| compound | system | functional | remark | result |
|---|---|---|---|---|
| a-InGaZnO<sub>4</sub> cooled at a rate of 270 × 10¹² K/s | O atom (bonded to 3 Ga and 1 Zn at 1.91 to 2.12 Å), quenched structure 8, no defects | HSE06 on r2SCAN geometries | such values missed their lab check; a learned potential made the glass | quadrupole coupling C_Q of ¹⁷O -3.35 MHz |
| amorphous 1:1:2 indium-gallium-zinc oxide | O atom (bonded to 2 Ga and 1 Zn; 3.37 Å from the defect) at an O vacancy (charge +2; the missing O was bonded to 2 Ga and 1 Zn; nearest metals Zn at 1.9 Å, Ga at 2.2 Å, Zn at 2.5 Å, Zn at 2.6 Å and Ga at 2.9 Å) | r2SCAN meta-GGA | such values missed their lab check; a learned potential made the glass; includes a lasting rearrangement of the glass | quadrupole coupling C_Q of ¹⁷O 5.29 MHz; field-gradient asymmetry η 0.48 |
| amorphous 1:1:4 indium-gallium-zinc oxide | O atom (bonded to 1 In and 3 Zn; 2.95 Å from the defect) at an O vacancy (charge +2; the missing O was bonded to 2 In and 2 Zn; nearest metals Zn at 2.4 Å, In at 2.4 Å, In at 2.4 Å, Zn at 2.9 Å and Zn at 3.4 Å) | HSE06 on r2SCAN geometries | such values missed their lab check; a learned potential made the glass | quadrupole coupling C_Q of ¹⁷O 2.31 MHz |
| a-In<sub>2</sub>O<sub>3</sub> | O atom (bonded to 4 In; 3.54 Å from the defect) at interstitial H (charge -1; as a hydroxyl; nearest metals In at 2.7 Å, In at 2.8 Å, In at 2.9 Å, In at 3.0 Å and In at 3.1 Å) | HSE06 on r2SCAN geometries | such values missed their lab check; a learned potential made the glass; it may ionize in a larger cell; metals trap two of the electrons, and in HSE06 such forms are almost never as stable as charge +1 | quadrupole coupling C_Q of ¹⁷O 2.86 MHz |
| amorphous In-Ga-Zn oxide (In:Ga:Zn = 2:1:1) | O atom (bonded to 2 In, 1 Ga and 1 Zn at 1.89 to 2.28 Å), defect-free, quenched sample 2 | r2SCAN meta-GGA | such values missed their lab check; a learned potential made the glass | quadrupole coupling C_Q of ¹⁷O -2.00 MHz; field-gradient asymmetry η 0.48 |
| amorphous In-Ga-Zn oxide (In:Ga:Zn = 1:3:6) | O atom (bonded to 4 Zn at 1.90 to 1.98 Å), defect-free, quenched sample 2 | r2SCAN meta-GGA | such values missed their lab check; a learned potential made the glass | quadrupole coupling C_Q of ¹⁷O 1.87 MHz; field-gradient asymmetry η 0.80 |
| amorphous 4:2:3 indium-gallium-zinc oxide | O atom (bonded to 1 Ga and 2 Zn; 2.44 Å from the defect) at interstitial H (charge -1; as a hydroxyl; nearest metals Zn at 2.4 Å, Zn at 2.4 Å, Ga at 2.5 Å, Zn at 2.6 Å and Ga at 2.8 Å) | HSE06 on r2SCAN geometries | such values missed their lab check; a learned potential made the glass; it may ionize in a larger cell; metals trap two of the electrons, and in HSE06 such forms are almost never as stable as charge +1; the sign means little, as η is near 1 | quadrupole coupling C_Q of ¹⁷O -4.56 MHz |
| amorphous 10:1:1 indium-gallium-zinc oxide | O atom (bonded to 3 In and 1 Zn at 1.99 to 2.28 Å) (the higher in coupling of 2 such), quenched structure 2, no defects | LAK on r2SCAN geometries | such values missed their lab check; a learned potential made the glass | quadrupole coupling C_Q of ¹⁷O 2.39 MHz |
| amorphous indium gallium oxide with an atomic In:Ga ratio of 1:1 | O atom (bonded to 2 In and 1 Ga at 1.95 to 2.16 Å), quenched structure 4, no defects | LAK on r2SCAN geometries | such values missed their lab check; a learned potential made the glass | quadrupole coupling C_Q of ¹⁷O 4.51 MHz |
| amorphous indium zinc oxide with an atomic In:Zn ratio of 5:1 | O atom (bonded to 3 In at 2.01 to 2.09 Å), quenched structure 1, no defects | LAK on r2SCAN geometries | such values missed their lab check; a learned potential made the glass | quadrupole coupling C_Q of ¹⁷O 5.63 MHz |
| amorphous 1:2:1 indium-gallium-zinc oxide | O atom (bonded to 2 Ga and 1 Zn; 2.92 Å from the defect) at an O vacancy (charge 0; the missing O was bonded to 3 Ga; nearest metals Ga at 1.6 Å, Ga at 1.8 Å, Ga at 2.4 Å, Zn at 2.7 Å and Ga at 3.5 Å) | HSE06 on r2SCAN geometries | such values missed their lab check; a learned potential made the glass | quadrupole coupling C_Q of ¹⁷O 4.94 MHz |
| amorphous In-Ga oxide (In:Ga = 3:1) | O atom (bonded to 2 In and 1 Ga; 3.18 Å from the defect) at interstitial H (charge -1; as H on metal; nearest metals In at 1.7 Å, Ga at 2.3 Å, In at 3.0 Å, Ga at 3.2 Å and Ga at 3.2 Å) | HSE06 on r2SCAN geometries | such values missed their lab check; a learned potential made the glass; the structure isn't a minimum in HSE06; usually not the lowest form at this charge; includes a lasting rearrangement of the glass | quadrupole coupling C_Q of ¹⁷O 3.12 MHz |
| amorphous In-Zn oxide (In:Zn = 1:5) | O atom (bonded to 1 In and 3 Zn; 3.56 Å from the defect) at an O vacancy holding one H (charge +1; as H on metal; the missing O was bonded to 4 Zn; nearest metals Zn at 1.9 Å, Zn at 2.0 Å, Zn at 2.0 Å, Zn at 2.8 Å and Zn at 3.1 Å) | r2SCAN meta-GGA | such values missed their lab check; a learned potential made the glass; the sign means little, as η is near 1 | quadrupole coupling C_Q of ¹⁷O -2.28 MHz; field-gradient asymmetry η 0.99 |